Simulation summary

La$_{2}$Zr$_{3}$Ge$_{4}$ (space group #14)
functional: r2SCAN
cell volume per atom: 23 Å³ per atom